At the HSE06 hybrid DFT level, the complex formed by O-site N and the O vacancy in θ-Al2O3 (#12) (charge 0, spin 1/2, on the O site with 3 Al at a mean 1.83 Å and the O site with 4 Al at a mean 1.93 Å, about Cs symmetry, nucleus: O with 3 Al at 1.75 to 1.88 Å, 1.75 Å from the atom with the most spin, mean of 2 alike) (remark: this charge is never the stable one) shows a ¹⁷O isotropic hyperfine coupling constant of -33.1 MHz, an axial component of the ¹⁷O hyperfine tensor, (A∥ − A_iso)/2 of -6.30 MHz, an eQV_zz/h at the ¹⁷O nucleus of 4.03 MHz, a nuclear quadrupole coupling asymmetry η of 0.35, a Voronoi spin population of the atom of 0.040 electrons and a s-orbital spin population in the atom's PAW sphere of 0.004 electrons.